Computed values

formula; symmetry; case; theory; remark; result
CH3 on the Si-terminated tetragonal WSi2(112) surface at an initial O coverage of 12.9 atoms/nm²; -; 1.24 nm² cell; rev-vdW-DF2; "this method missed its lab check on clean surfaces; the surface itself rearranges; may include a further rebuilding of the surface"; "adsorption energy (negative if bound) -2.53 eV; change in adsorption energy from the clean surface (positive if weaker) 0.36 eV"
reaction ScCp2Cl(g) + 2 SiH4(g) → ScSi(s) + 2 CpH(g) + SiH3Cl(g) + 3/2 H2(g); -; -; optB88-vdW//rev-vdW-DF2; this method missed its lab check, putting depositions too far uphill; "electronic reaction energy 1.86 eV; reaction free energy with each gas at 1 bar (200 °C) 0.94 eV; reaction free energy with each gas at 1 bar (300 °C) 0.75 eV; reaction free energy with each gas at 1 bar (400 °C) 0.55 eV"
BaF2; Fm-3m, no. 225; fluorite-type structure, in tension along [111], other stresses relaxed; PBEsol; -; "true tensile stress (at 15% tensile strain) 5.62 GPa; true tensile stress (at 17.5% tensile strain) 5.43 GPa"
alpha-cristobalite SiO2 (101) surface, single silanol coverage 4.9 /nm²; -; reaction O-H* + Co(EtCp)2 → O-Co(EtCp)* + EtCpH (first ligand exchange), 1.63 nm² cell; transition-state theory on rev-vdW-DF2//r2SCAN+rVV10; "r2SCAN+rVV10 missed its lab check on barriers; a spin crossing wasn't calculated; the products lie above the transition state"; "log10 of the rate constant of crossing the barrier in s⁻¹ (from the adsorbed state, 100 °C) -3.5; log10 of the rate constant of crossing the barrier in s⁻¹ (from the adsorbed state, 200 °C) -0.1; log10 of the rate constant of crossing the barrier in s⁻¹ (from the adsorbed state, 300 °C) 2.1; log10 of the rate constant of crossing the barrier in s⁻¹ (from the adsorbed state, 400 °C) 3.7"
B4 ZnO; -; Na interstitial (Na_i), charge +1, no free-carrier scattering, averaged over directions; PBEsol (partly with r2SCAN force constants) + T-matrix and Boltzmann transport; "the same calculation in r2SCAN missed its lab check on dopants that give free carriers; the defect's scattering is probably a little low"; "lattice thermal conductivity at 300 K (1e17 defects/cm³) 46.4 W/(m K); lattice thermal conductivity at 300 K (1e18 defects/cm³) 46.1 W/(m K); lattice thermal conductivity at 300 K (1e19 defects/cm³) 44.1 W/(m K); lattice thermal conductivity at 300 K (1e20 defects/cm³) 32.8 W/(m K); lattice thermal conductivity at 300 K (1e21 defects/cm³) 14.7 W/(m K)"
Ge-I; -; substitutional W atom (WGe), at the measured lattice, charge -1, spin 1/2, about D2d symmetry, nucleus: Ge with 4 Ge at 2.45 Å, 8.01 Å from the atom with the most spin, mean of 4 alike; r2SCAN on HSE06 geometries; -; net spin on the atom (in its Voronoi cell) 0.002 electrons
low-density non-crystalline InGaZnO4 (mass density 5.24 g/cm³); -; "O atom (neighbours Ga at 1.86 Å (which has 3 O), Zn at 1.99 Å (4 O), In at 2.09 Å (5 O); 2.78 Å from the defect) at an O vacancy (charge 0; the missing O was bonded to 2 Ga and 1 Zn; nearest metals Ga at 1.3 Å, Ga at 1.5 Å, Zn at 3.1 Å, Ga at 3.9 Å and In at 3.9 Å), 1 eV broadening, energy scale calibrated to ZnO's measured peak"; r2SCAN with a full core hole; "not checked against measurements; a learned potential made the glass"; "peak cross-section of the O K-edge absorption (1st of 4 peaks) 1.04 Mb; peak cross-section of the O K-edge absorption (2nd of 4 peaks) 0.68 Mb; peak cross-section of the O K-edge absorption (3rd of 4 peaks) 0.61 Mb; peak cross-section of the O K-edge absorption (4th of 4 peaks) 0.45 Mb"
4H-SiC(000-1), with one H on each top C atom, after replacing 3.1 H per nm² by Br; -; reaction H(surface) + HBr(g) → Br(surface) + H2(g), 0.98 nm² cell; RPBE//r2SCAN+rVV10; "r2SCAN+rVV10 missed its lab check on metals; on the hexagonally stacked one of this polytype's two terraces"; "mean reaction energy (from zero up to this coverage) 0.85 eV; mean reaction energy (from 1.0 per nm² up to this coverage) 0.87 eV"
the reaction Ti(N(CH3)2)4* → Ti(N(CH3)2)3* + N(CH3)2* on Si-terminated C54-TiSi2(111) precovered with 8.8 Si per nm²; -; 1.82 nm² cell; RPBE//rev-vdW-DF2; "the surface itself rearranges; the barrier may be far too high, as the path may not begin at the reactant's lowest pose; the search may have missed a lower arrangement of the layer"; reverse activation barrier from the separately adsorbed products 1.07 eV
Au; Fm-3m, no. 225; C interstitial (C_i), in the lowest form on its migration path; RPBE; the same calculation in PBEsol missed its lab check; isotropic principal value of the elastic dipole (positive if it expands the crystal) 11.1 eV
amorphous InGaZnO_x (In/Ga/Zn molar ratio 3/2/1); -; "O atom (neighbours In at 2.18 Å (which has 5 O), In at 2.26 Å (6 O), In at 2.28 Å (6 O), In at 2.32 Å (5 O); 2.53 Å from the defect) at an O vacancy (charge +2; the missing O was bonded to 4 In; nearest metals In at 2.3 Å, In at 2.4 Å, In at 2.6 Å, In at 2.7 Å and Ga at 3.3 Å)"; r²SCAN; "not checked against measurements; a learned potential made the glass; the structure isn't a minimum in HSE06; without the cell's charged background, about 0.2 eV higher per unit of positive charge; with the core hole its sign may differ"; "initial-state O 1s binding-energy shift (relative to its element's mean in the defect-free film) 0.17 eV; initial-state O 1s binding-energy shift (relative to the same atom without the defect) 0.41 eV"
(111) CaF2 surface; -; reaction Ca* + F* + Zn(C2H5)2(g) → Ca(C2H5)* + ZnF(C2H5)(g) at a top Ca atom (originally bonded to 7 F), 1.52 nm² cell; r2SCAN+rVV10; not checked against measurements; reaction energy of the ligand's uptake 2.02 eV